compound	case	method	remark	transition level above valence band of Ge (+1/0) [eV]
•Ge≡Ge3 defect near the GeO₂/Ge(111) interface	in the germanium, 0.8 Å away from interface 2	HISS	one site in one model; one charge is only metastable; the same calculation in HSE06 failed its lab check on Si and SiC	-0.10
an O vacancy with added 2 H near the interface of HfO2 on Ge(001)	0.4 Å into the amorphous HfO2 from interface 1, the upper (001) face of Ge against HfO2	HSE06 hybrid DFT	one site in one model; a metastable level; includes a wider rearrangement of the stack; this method missed its lab check	0.11